Compound; Space group; System; Functional; Mean distance from the doped site to its 15 nearest neighbours [Å]; Change in volume per atom [%]
LaAu9Bi2; C2/m; Si substituting for Bi, 1 in 6; r²SCAN; 3.395; 1.383